Calculated properties

When an O atom (bonded to 1 In and 2 Ga; to 1 In, 2 Ga and 1 Zn without the defect; 3.37 Å from the defect) at interstitial H (charge -1; as H on metal; nearest metals Zn at 1.7 Å, In at 1.8 Å, In at 2.8 Å, Ga at 3.3 Å and Zn at 3.5 Å) in amorphous InGaZnO4 (cooled at 3 K/ps) is calculated with DFT (r2SCAN) (remark: not checked against measurements; a learned potential made the glass; usually not the lowest form at this charge; without the cell's charged background, about 0.2 eV higher per unit of positive charge; with the core hole its sign may differ), the initial-state contribution to the O 1s binding energy shift from the average over O atoms in the defect-free film is 0.52 eV and the initial-state contribution to the O 1s binding energy shift, referenced to the same atom with no defect present is 0.17 eV.